{"compound": "TiNb₄In(001) surface", "space_group": "Cmmm", "system": "outermost layer Nb₂In, subsurface TiNb₂", "method": "DFT (r2SCAN)", "work function [eV]": 3.6}
{"compound": "Sr₂Bi₂Ti₂OF₂(101) surface", "space_group": "I4/mmm", "system": "outermost layer Sr, subsurface F, Bi, Ti, Bi, F, Sr and TiO", "method": "DFT (r2SCAN)", "work function [eV]": 2.8}
{"compound": "ScAuGe(10-12) surface", "space_group": "P6₃mc", "system": "outermost layer Au, subsurface Ge and 2 Sc", "method": "DFT (r2SCAN)", "work function [eV]": 4.0}
{"compound": "ScFeGe(0001) surface", "space_group": "P-62m", "system": "outermost layer Sc₃Ge, subsurface Fe₃Ge₂", "method": "DFT (r2SCAN)", "work function [eV]": 3.9}
{"compound": "Ta4MoC4", "space_group": "I4/m", "system": "(001) surface, ending in Ta4MoC4 over Ta4MoC4", "method": "DFT (r2SCAN)", "work function [eV]": 3.7}
{"compound": "TaIrSi(001) surface", "space_group": "Pnma", "system": "outermost layer Ir, subsurface Si", "method": "DFT (r2SCAN)", "work function [eV]": 4.6}
{"compound": "Ba₂LaFe₃O₉(10-11) surface", "space_group": "P-3m1", "system": "outermost layer half a plane of FeO₂, subsurface O", "method": "DFT (r2SCAN)", "work function [eV]": 4.0}
{"compound": "Gd₃Zn₁₁(100) surface", "space_group": "Immm", "system": "outermost layer Gd₃Zn₁₁, subsurface Gd₃Zn₁₁", "method": "DFT (r2SCAN)", "work function [eV]": 4.1}
{"compound": "Ca₃Y₃ScS₈(10-11) surface", "space_group": "R-3m", "system": "outermost layer half a plane of S, subsurface CaY₂, 4 S and Ca₂YSc", "method": "DFT (r2SCAN)", "work function [eV]": 4.3}
{"compound": "Gd3ScO", "space_group": "Pm-3m", "system": "(110) surface, ending in half a plane of GdScO over 2 Gd", "method": "DFT (r2SCAN)", "work function [eV]": 3.1}
{"compound": "Fe₂CuGe₂(001) surface", "space_group": "Pmma", "system": "outermost layer 2 Cu, subsurface Fe", "method": "DFT (r2SCAN)", "work function [eV]": 4.5}
{"compound": "C40 MoSi₂(10-10) surface", "system": "outermost layer Mo, subsurface 2 Si", "measured": "MoSi2 (I4/mmm): work function 4.73 eV", "method": "DFT (r2SCAN)", "work function [eV]": 3.8}
{"compound": "Pt₂ZrAl(10-10) surface", "space_group": "P6₃/mmc", "system": "outermost layer Pt₂Zr, subsurface Pt₂Zr", "method": "DFT (r2SCAN)", "work function [eV]": 4.1}
{"compound": "Heusler Ru₂FeSi(111) surface", "system": "outermost layer half a plane of Si, subsurface Ru", "method": "DFT (r2SCAN)", "work function [eV]": 4.7}
{"compound": "ScTiCu₄Ga₂(100) surface", "space_group": "P4/mmm", "system": "outermost layer TiCu₂Ga, subsurface ScCu₂Ga", "method": "DFT (r2SCAN)", "work function [eV]": 4.6}
{"compound": "Ag2BiS3", "space_group": "P-1", "system": "(-121) surface, ending in S (out of 3 S) over 3 S", "method": "DFT (r2SCAN)", "work function [eV]": 5.2}
{"compound": "ScZrAl₂(001) surface", "space_group": "P4/mmm", "system": "outermost layer Al, subsurface Zr", "method": "DFT (r2SCAN)", "work function [eV]": 3.8}
{"compound": "Y₂IrPtIn₄(010) surface", "space_group": "Amm2", "system": "outermost layer Y₂IrPtIn₄, subsurface Y₂IrPtIn₄", "method": "DFT (r2SCAN)", "work function [eV]": 4.1}
{"compound": "InCr3VTe8", "space_group": "R3m", "system": "(0001) surface, ending in V over 3 Te", "method": "r²SCAN+rVV10", "work function [eV]": 5.1}
{"compound": "Mo₃S₄(010) surface", "space_group": "P-1", "system": "outermost layer S, subsurface S, S, 2 Mo and 2 Mo", "method": "DFT (r2SCAN)", "work function [eV]": 5.4}
{"compound": "PtAuIn2", "space_group": "P-3m1", "system": "(10-11) surface, ending in half a plane of Pt over In", "method": "DFT (r2SCAN)", "work function [eV]": 4.4}
{"compound": "SrHfSb₂(10-14) surface", "space_group": "R-3m", "system": "outermost layer Sb, subsurface SrHf", "method": "r²SCAN+rVV10", "work function [eV]": 3.9}
{"compound": "U2Pt2In", "space_group": "P4/mbm", "system": "(110) surface, ending in U over 2 In", "method": "DFT (r2SCAN)", "work function [eV]": 3.1}
{"compound": "MoAl₄(021) surface", "space_group": "Cm", "system": "outermost layer Al, subsurface Al and Al", "method": "DFT (r2SCAN)", "work function [eV]": 4.3}
{"compound": "UGeS(101) surface", "space_group": "P4/nmm", "system": "outermost layer S, subsurface Ge", "method": "DFT (r2SCAN)", "work function [eV]": 4.5}
{"compound": "Sc₃PN(130) surface", "space_group": "Cmcm", "system": "outermost layer P, subsurface Sc", "method": "DFT (r2SCAN)", "work function [eV]": 3.2}
{"compound": "Pd₈Ge(100) surface", "space_group": "I4/mmm", "system": "outermost layer Pd₂Ge, subsurface 3 Pd", "method": "DFT (r2SCAN)", "work function [eV]": 4.7}
{"compound": "Ga₂V₃O₈(001) surface", "space_group": "Cmce", "system": "outermost layer V₂O₄, subsurface Ga", "method": "DFT (r2SCAN)", "work function [eV]": 4.8}
{"compound": "Ti₆Ir₇Al₁₆(110) surface", "space_group": "Fm-3m", "system": "outermost layer TiAl₂ (out of Ti₂Al₂), subsurface 2 Al", "method": "DFT (r2SCAN)", "work function [eV]": 4.6}
{"compound": "Ba₂AgTeO₆(001) surface", "space_group": "I4/m", "system": "outermost layer half a plane of Ba, subsurface O", "method": "DFT (r2SCAN)", "work function [eV]": 3.4}
{"compound": "Y₂Pd₅Si₂(001) surface", "space_group": "P4/mmm", "system": "outermost layer YPd, subsurface 2 Pd", "method": "DFT (r2SCAN)", "work function [eV]": 3.6}
{"compound": "MgIn2Sn", "space_group": "P4mm", "system": "(101) surface, ending in In over In and Mg", "method": "DFT (r2SCAN)", "work function [eV]": 3.9}